Simulation summary

Task: estimate the PBEsol ΔSCF on r2SCAN+rVV10 geometries result for a surface Co atom (bonded to 9 Co, and to C of the adsorbate; 0.1 Å above the adsorbate-free surface's top heavy atom; one of 3 alike) beside intact adsorbed benzene on pristine cobalt (0001) substrate (adsorbate coverage of 1.19 per nm²) (remark: its lab check passed, but had no case like this; about the mean of a spin-split line).
Answer: core-level Co 2p3/2 binding-energy shift (relative to the substrate's own line) -0.12 eV

Q: What does r2SCAN ΔSCF on r2SCAN+rVV10 geometries give for a surface Co atom (bonded to H and 7 Si; 0.6 Å below the adsorbate-free surface's top heavy atom) beside reacted SiH(NMe2)3 (split into C6H18N3Si (on Co and Si) and H (on Co)) on (111)-oriented CoSi2 with a bare surface ending in the atomic planes Si, Co, Si (adsorbate coverage of 0.91 per nm²) (remark: its lab check passed, but had no case like this; other products may be lower)?
A: The core-level Co 2p3/2 binding-energy shift (relative to the substrate's own line) is 0.00 eV, the initial-state part of the Co 2p3/2 shift (relative to the substrate's own line) is 0.07 eV and the final-state (screening) part of the Co 2p3/2 shift (relative to the substrate's own line) is -0.07 eV.